Simulation summary

When CH₂CHCHCH₂ on the (100) surface of rhodium is calculated with rev-vdW-DF2 (remark: this method missed its lab check), the chemisorption or physisorption energy (negative if bound) is -2.72 eV and the formation energy relative to CH₄(g) and H₂(g) is 2.05 eV.
We ran optB88-vdW//rev-vdW-DF2 on adsorbed SiH₄ on Mo(110) with preadsorbed I at 6.2 atoms/nm² (surface cell area 1.12 nm²) (remark: the same calculation in rev-vdW-DF2 missed its lab check on clean surfaces; the layer rearranges into a higher form than its reference, and a lower one may exist; it may split as it lands) and found that its chemisorption or physisorption energy (negative if bound) is -0.19 eV.
We ran rev-vdW-DF2 on Ru(acac)2(CO)2 adsorbed on Ru(0001) precovered with 5.0 O per nm² (1.59 nm² cell, acac: acetylacetonate) (remark: this method missed its lab check on clean surfaces) and found that its chemisorption or physisorption energy (negative if bound) is -2.56 eV and its shift in adsorption energy vs. the clean surface (positive if weaker) is 0.32 eV.
When the O₂ adsorbate on Ir(211) precovered with acetylacetonate (acac) at an areal density of 1.6 nm⁻² (1.82 nm² cell, acac: acetylacetonate) is calculated with RPBE//rev-vdW-DF2 (remark: the same calculation in rev-vdW-DF2 missed its lab check on clean surfaces; an adsorbed state may be short-lived; only a state on top of the layer, and a chemisorbed one may have been missed; the layer has a lower arrangement that the search missed; the search may have missed a lower arrangement of the layer), the chemisorption or physisorption energy (negative if bound) is -0.21 eV.